{"compound": "gaseous InClBr", "system": "name: bromochloroindium", "method": "ωB97X-D3(BJ)", "In partial atomic charge (Hirshfeld) [e]": 0.48, "Cl partial atomic charge (Hirshfeld) [e]": -0.27, "Br partial atomic charge (Hirshfeld) [e]": -0.22, "Hirshfeld spin on In": 0.65, "Hirshfeld spin on Cl": 0.15, "Hirshfeld spin on Br": 0.19}
{"compound": "gaseous InMeEt⁺", "system": "singlet, cation of: ethyl(methyl)indium", "method": "ωB97X-D3(BJ)", "In partial atomic charge (Hirshfeld) [e]": 0.94, "methyl ligand charge (Hirshfeld) [e]": 0.01, "net Hirshfeld charge on the Et ligand [e]": 0.06}
{"compound": "gaseous InMe2⁺", "system": "singlet, cation of: dimethylindium", "method": "ωB97X-D3(BJ)", "In partial atomic charge (Hirshfeld) [e]": 0.96, "Hirshfeld charge on each CH3 ligand [e]": 0.02}
{"compound": "gaseous InCl2(StBu)⁻", "system": "doublet, anion of: (tert-butanethiolato)dichloroindium", "method": "ωB97X-D3(BJ)", "In partial atomic charge (Hirshfeld) [e]": 0.23, "Hirshfeld charge on each Cl atom [e]": -0.42, "Hirshfeld charge on the tert-butanethiolato ligand [e]": -0.41, "Hirshfeld spin on In": 0.68, "Hirshfeld spin density on each chlorine atom": 0.09, "Hirshfeld spin population on the tert-butanethiolato ligand": 0.15}
{"compound": "gaseous InF3(NCMe)", "system": "name: (acetonitrile)trifluoroindium", "method": "ωB97X-D3(BJ)", "In partial atomic charge (Hirshfeld) [e]": 0.81, "Hirshfeld charge on each F atom [e]": -0.37, "Hirshfeld charge on the acetonitrile ligand [e]": 0.29}
{"compound": "gaseous InCl2(NMe2)⁺", "system": "doublet, cation of: dichloro(dimethylamido)indium", "method": "ωB97X-D3(BJ)", "In partial atomic charge (Hirshfeld) [e]": 0.81, "Hirshfeld charge on each Cl atom [e]": -0.12, "Hirshfeld charge on the NMe2 ligand [e]": 0.44, "Hirshfeld spin on In": 0.03, "Hirshfeld spin density on each chlorine atom": 0.00, "Hirshfeld spin on the dimethylamide ligand": 0.97}
{"compound": "gaseous InH2(SiMe3)⁺", "system": "doublet, in loosely held pieces, cation of: dihydrido(trimethylsilyl)indium", "method": "ωB97X-D3(BJ)", "In partial atomic charge (Hirshfeld) [e]": 0.56, "Hirshfeld spin on In": 0.53}
{"compound": "gaseous InCl3(NH3)", "system": "name: amminetrichloroindium", "method": "ωB97X-D3(BJ)", "In partial atomic charge (Hirshfeld) [e]": 0.55, "Hirshfeld charge on each Cl atom [e]": -0.28, "Hirshfeld partial charge of the ammonia ligand [e]": 0.30}
{"compound": "gaseous InF2I⁺", "system": "doublet, cation of: difluoroiodoindium", "method": "ωB97X-D3(BJ)", "In partial atomic charge (Hirshfeld) [e]": 1.00, "Hirshfeld charge on each F atom [e]": -0.26, "I partial atomic charge (Hirshfeld) [e]": 0.53, "Hirshfeld spin on In": 0.02, "Hirshfeld spin density on each fluorine atom": 0.00, "Hirshfeld spin on I": 0.97}
{"compound": "gaseous InMeBr⁺", "system": "singlet, cation of: bromo(methyl)indium", "method": "ωB97X-D3(BJ)", "In partial atomic charge (Hirshfeld) [e]": 0.91, "methyl ligand charge (Hirshfeld) [e]": 0.09, "Br partial atomic charge (Hirshfeld) [e]": -0.01}
{"compound": "gaseous InOCl⁺", "system": "doublet, cation of: chlorooxoindium", "method": "ωB97X-D3(BJ)", "In partial atomic charge (Hirshfeld) [e]": 1.13, "O partial atomic charge (Hirshfeld) [e]": -0.13, "Cl partial atomic charge (Hirshfeld) [e]": 0.00, "Hirshfeld spin on In": 0.03, "Hirshfeld spin on O": 0.98, "Hirshfeld spin on Cl": -0.01}
{"compound": "gaseous InCl2(NMe3)⁺", "system": "singlet, cation of: dichloro(trimethylamine)indium", "method": "ωB97X-D3(BJ)", "In partial atomic charge (Hirshfeld) [e]": 0.76, "Hirshfeld charge on each Cl atom [e]": -0.14, "Hirshfeld charge on the trimethylamine ligand [e]": 0.51}
{"compound": "gaseous InMe2(NH3)⁻", "system": "singlet, in loosely held pieces, anion of: amminedimethylindium", "method": "ωB97X-D3(BJ)", "In partial atomic charge (Hirshfeld) [e]": -0.15}
{"compound": "gaseous InMeBr2", "system": "name: dibromo(methyl)indium", "method": "ωB97X-D3(BJ)", "In partial atomic charge (Hirshfeld) [e]": 0.58, "methyl ligand charge (Hirshfeld) [e]": -0.10, "Hirshfeld charge on each Br atom [e]": -0.24}
{"compound": "gaseous In(SiH3)3", "system": "name: tris(silyl)indium", "method": "ωB97X-D3(BJ)", "In partial atomic charge (Hirshfeld) [e]": 0.32, "Hirshfeld charge on each silyl ligand [e]": -0.11}
{"compound": "gaseous InMe2(PH3)", "system": "name: dimethyl(phosphine)indium", "method": "ωB97X-D3(BJ)", "In partial atomic charge (Hirshfeld) [e]": 0.24, "Hirshfeld charge on each CH3 ligand [e]": -0.21, "Hirshfeld partial charge on the phosphine ligand [e]": 0.19, "Hirshfeld spin on In": 0.69, "spin population (Hirshfeld) of each Me ligand": 0.11, "Hirshfeld ρ_spin(PH₃)": 0.09}
{"compound": "gaseous InCl3(NMe3)", "system": "name: trichloro(trimethylamine)indium", "method": "ωB97X-D3(BJ)", "In partial atomic charge (Hirshfeld) [e]": 0.53, "Hirshfeld charge on each Cl atom [e]": -0.28, "Hirshfeld charge on the trimethylamine ligand [e]": 0.31}
{"compound": "gaseous InH(OMe)2⁺", "system": "doublet, rearranged, cation of: hydridodimethoxoindium", "method": "ωB97X-D3(BJ)", "In partial atomic charge (Hirshfeld) [e]": 0.92, "Hirshfeld spin on In": 0.04}
{"compound": "gaseous InH2(OH2)", "system": "name: aquadihydridoindium", "method": "ωB97X-D3(BJ)", "In partial atomic charge (Hirshfeld) [e]": 0.18, "charge from Hirshfeld population analysis on each terminal H bound to the central In [e]": -0.17, "Hirshfeld charge on the aqua ligand [e]": 0.16, "Hirshfeld spin on In": 0.78, "Hirshfeld ρs per terminal H at the central In": 0.1, "Hirshfeld spin population on the aqua ligand": 0.02}
{"compound": "gaseous InCl(AsH3)", "system": "name: (arsine)chloroindium", "method": "ωB97X-D3(BJ)", "In partial atomic charge (Hirshfeld) [e]": 0.29, "Cl partial atomic charge (Hirshfeld) [e]": -0.37, "Hirshfeld charge on the arsine ligand [e]": 0.08}
{"compound": "gaseous InO2", "system": "name: indium dioxide", "method": "ωB97X-D3(BJ)", "In partial atomic charge (Hirshfeld) [e]": 0.78, "lowest Hirshfeld partial charge on any O atom [e]": -0.52, "maximum Hirshfeld partial charge among the O atoms [e]": -0.26, "Hirshfeld spin on In": 0.02, "lowest Hirshfeld spin population on a single O atom": 0.02, "highest Hirshfeld-partitioned spin population at a single O center": 0.96}
{"compound": "gaseous In(OH)3⁺", "system": "doublet, cation of: trihydroxoindium", "method": "ωB97X-D3(BJ)", "In partial atomic charge (Hirshfeld) [e]": 1.02, "lowest Hirshfeld group charge among the hydroxyl ligands [e]": -0.14, "max. Hirshfeld charge per OH ligand [e]": 0.27, "Hirshfeld spin on In": 0.01, "minimum hydroxo ligand spin population (Hirshfeld)": 0.00, "highest Hirshfeld spin population ρ_spin on a single OH ligand": 0.98}
{"compound": "gaseous InMe2(dmae)⁻", "system": "doublet, rearranged, anion of: (2-dimethylaminoethoxo)dimethylindium", "method": "ωB97X-D3(BJ)", "remark": "the ion is at best metastable", "In partial atomic charge (Hirshfeld) [e]": 0.20, "Hirshfeld spin on In": 0.71}
{"compound": "gaseous InMe2(OH2)⁺", "system": "singlet, cation of: aquadimethylindium", "method": "ωB97X-D3(BJ)", "In partial atomic charge (Hirshfeld) [e]": 0.82, "Hirshfeld charge on each CH3 ligand [e]": -0.04, "Hirshfeld charge on the aqua ligand [e]": 0.25}